MgO (Fm-3m, cubic), substitutional Co impurity at the Mg site, charge +2, spin 1/2, about D3d symmetry, nucleus: Mg with 6 O at 2.07 to 2.13 Å, 2.99 Å from the atom with the most spin, mean of 12 alike; HSE06 (remark: the isotropic part lacks core polarization); ²⁵Mg isotropic hyperfine coupling constant -0.62 MHz; anisotropic ²⁵Mg hyperfine coupling constant b (A∥ = a + 2b) -0.24 MHz
h-BN, substitutional Mg impurity at the B site paired with a substitutional Mg impurity at the B site, at the measured lattice, charge -1, spin 1/2, about C1 symmetry, nucleus: Mg with 4 N at 1.89 to 2.37 Å, part of the defect, 2.0 Å from the atom with the most spin; HSE06 (remark: this charge is never the stable one; the isotropic part lacks core polarization); ²⁵Mg isotropic hyperfine coupling constant 5.77 MHz; anisotropic ²⁵Mg hyperfine coupling constant b (A∥ = a + 2b) -0.60 MHz
cubic diamond (C), substitutional B dopant paired with a substitutional Mg dopant, charge 0, spin 1/2, about Cs symmetry, nucleus: Mg with 11 C at 1.87 to 2.59 Å and 1 B at 1.88 Å, part of the defect, 1.92 Å from the atom with the most spin; HSE06 (remark: the isotropic part lacks core polarization); ²⁵Mg isotropic hyperfine coupling constant 17.9 MHz; anisotropic ²⁵Mg hyperfine coupling constant b (A∥ = a + 2b) -5.87 MHz
theta-Al2O3, substitutional Mg impurity at the Al site, charge 0, spin 1/2, on the Al site with 6 O at a mean 1.93 Å, about C1 symmetry, nucleus: Mg with 6 O at 1.96 to 2.12 Å, part of the defect, 2.12 Å from the atom with the most spin; r2SCAN on HSE06 geometries (remark: HSE06, which gave the structure, may spread the hole too far; the isotropic part lacks core polarization); ²⁵Mg isotropic hyperfine coupling constant 1.69 MHz; anisotropic ²⁵Mg hyperfine coupling constant b (A∥ = a + 2b) -0.14 MHz